Computed values

CoIrSi₂ (001) surface (P2₁), 9.2 Å film; DFT-PBE (remark: doubtful: it includes the strain energy of another functional's geometry); surface energy γ: 1.5 J/m2
anosovite-type Ta₃N₅ (001) surface, 15.5 Å film; DFT (r2SCAN) (remark: doubtful: it includes the strain energy of another functional's geometry); surface energy γ: 1.9 J/m2
MoAl5 (P6322), (10-10) surface, 4.3 Å film; r2SCAN+rVV10 (remark: doubtful: it includes the strain energy of another functional's geometry); surface energy γ: 2.2 J/m2
CaSrN (110) surface (P2/m), 6.3 Å film; PET-OMat-S (machine-learned potential); surface energy γ: 0.4 J/m2
rutile-type ZrO₂ (001) surface, 4.8 Å film; DFT-PBEsol; surface energy γ: 2.2 J/m2; vs experiment: ZrO2 (monoclinic, P21/c): mean surface energy = 3.4 J/m² (surface enthalpy, anhydrous surface, averaged over facets, calorimetry on nanoparticles)
Cr₂MoNbN₂ (110) surface (P4mm), 8.5 Å film; DFT (LDA) (remark: doubtful: it includes the strain energy of another functional's geometry); surface energy γ: 2.4 J/m2
MgZn2S2Se (P3m1), (11-20) surface, 3.9 Å film; DFT-PBEsol; surface energy γ: 0.4 J/m2
1T-PdTe₂ (112̄0) surface, 4.0 Å film; DFT-PBE; surface energy γ: 0.4 J/m2